Within hybrid DFT (HSE06), nickel incorporated on the aluminum sublattice (NiAl) in aluminum nitride (charge +1, spin 1, about C3v symmetry, nucleus: Al with 4 N at 1.88 to 1.90 Å, 3.14 Å from the atom with the most spin, mean of 6 alike) (remark: may be spin-contaminated; the isotropic part lacks core polarization) is found to have a smallest-magnitude principal value of the ²⁷Al hyperfine tensor of 0.86 MHz, a ²⁷Al principal hyperfine constant A_ii (middle in magnitude) of 1.41 MHz and an aluminum-27 A-tensor principal value with the largest magnitude of 4.15 MHz.